{"formula": "diamond cubic Si", "case": "Nb_Si, charge 0, spin 1/2, about D2d symmetry, nucleus: Si with 3 Si at 2.34 to 2.35 Å and 1 Nb at 2.51 Å, 2.51 Å from the atom with the most spin, mean of 4 alike", "xc": "r²SCAN on HSE06 geometries", "remark": "the isotropic part lacks core polarization", "Si-29 contact hyperfine constant [MHz]": 27.5, "anisotropic part b of the silicon-29 hyperfine interaction (where A∥ = a + 2b) [MHz]": 0.98}